Calculated properties

Si-doped AlN (P63mc, 1.39% of Al sites substituted, 6.7×10²⁰ cm⁻³), periodic charge-neutral dopants, lattice of the undoped crystal from r2SCAN, site point group m, no spin-orbit coupling by LAK on r²SCAN geometries (remark: not checked against measurements; another form is close in energy, and other methods may prefer it) -> band velocity relative to the undoped band's (corrected for the array's band folding, conduction band, at the level that one electron per dopant would reach) 0.97, spectral weight kept by the unfolded band (conduction band, at the level that one electron per dopant would reach) 94 %, share of the band on Si (conduction band, at the level that one electron per dopant would reach) 2.2 %, share of the band on the replaced atom before doping (conduction band, at the level that one electron per dopant would reach) 0.7 %
AlSb (space group F-43m) doped with C to 1.1×10²¹ cm⁻³ (6.25% substitution of Sb), neutral dopants in a periodic supercell, lattice constants fixed at the undoped r2SCAN+rVV10 values, without SOC by LAK on r²SCAN geometries (remark: not checked against measurements) -> band velocity relative to the undoped band's (corrected for the array's band folding, at the Fermi surface) 0.98, spectral weight kept by the unfolded band (at the Fermi surface) 80 %, share of the band on C (at the Fermi surface) 0.7 %, share of the band on the replaced atom before doping (at the Fermi surface) 5.3 %
BP (space group F-43m) doped with Be to 1.3×10²¹ cm⁻³ (3.12% substitution of B), neutral dopants arranged periodically, fixed undoped r2SCAN cell, without spin-orbit interaction by r²SCAN (remark: not checked against measurements) -> band velocity relative to the undoped band's (corrected for the array's band folding, at the Fermi surface) 0.98, spectral weight kept by the unfolded band (at the Fermi surface) 90 %, share of the band on Be (at the Fermi surface) 3.6 %, share of the band on the replaced atom before doping (at the Fermi surface) 1.4 %
3C-SiC (F-43m) with Ti on 3.12% of the Si sites (1.5×10²¹ cm⁻³), periodic array of neutral dopants, at the undoped r2SCAN lattice, no spin-orbit coupling by TASK on r²SCAN geometries (remark: not checked against measurements) -> band velocity relative to the undoped band's (corrected for the array's band folding, conduction band, at the level that one electron per dopant would reach) 0.89, spectral weight kept by the unfolded band (conduction band, at the level that one electron per dopant would reach) 86 %, share of the band on Ti (conduction band, at the level that one electron per dopant would reach) 18 %, share of the band on the replaced atom before doping (conduction band, at the level that one electron per dopant would reach) 2.3 %
InGaZnO4 (R3m) with I on 2.78% of the O sites (1.4×10²¹ cm⁻³), crystal with Ga and Zn in separate layers, periodic array of neutral dopants, site beside 1 Ga and 3 Zn, at the undoped r2SCAN lattice, no spin-orbit coupling by TASK on r²SCAN geometries (remark: not checked against measurements) -> band velocity relative to the undoped band's (corrected for the array's band folding, at the Fermi surface) 1.01, spectral weight kept by the unfolded band (at the Fermi surface) 91 %, share of the band on I (at the Fermi surface) 1.4 %, share of the band on the replaced atom before doping (at the Fermi surface) 1.1 %
MgZnO<sub>2</sub>, Pmc2₁ phase, with 12.5% of Zn replaced by Si (2.6 × 10^21 cm^-3), ordered (non-random) alloy, ordered array of neutral dopants, undoped-host r2SCAN cell, site point group Cs, SOC off by TASK on r²SCAN geometries (remark: not checked against measurements; the host is distorted throughout the cell) -> band velocity relative to the undoped band's (corrected for the array's band folding, conduction band, at the level that one electron per dopant would reach) 0.77, spectral weight kept by the unfolded band (conduction band, at the level that one electron per dopant would reach) 66 %, share of the band on Si (conduction band, at the level that one electron per dopant would reach) 2.6 %, share of the band on the replaced atom before doping (conduction band, at the level that one electron per dopant would reach) 4.3 %
MgZnO2 (Pmc21) with Mo on 6.25% of the Mg sites (1.3×10²¹ cm⁻³), ordered alloy, periodic array of neutral dopants, at the undoped r2SCAN lattice, site symmetry 1, no spin-orbit coupling by LAK on r²SCAN geometries (remark: not checked against measurements; another form is close in energy, and other methods may prefer it) -> band velocity relative to the undoped band's (corrected for the array's band folding, at the Fermi surface) 0.89, spectral weight kept by the unfolded band (at the Fermi surface) 87 %, share of the band on Mo (at the Fermi surface) 10 %, share of the band on the replaced atom before doping (at the Fermi surface) 0.6 %
R3m InGaZnO<sub>4</sub> with 11.1% of the Zn atoms replaced by Ge (1.4×10²¹ cm⁻³), crystalline, Ga and Zn in distinct layers, ordered neutral dopants, lattice constants fixed at pristine r2SCAN values, dopant site symmetry m, SOC neglected by LAK on r²SCAN geometries (remark: not checked against measurements) -> band velocity relative to the undoped band's (corrected for the array's band folding, at the Fermi surface) 1.04, spectral weight kept by the unfolded band (at the Fermi surface) 93 %, share of the band on Ge (at the Fermi surface) 2.8 %, share of the band on the replaced atom before doping (at the Fermi surface) 1.2 %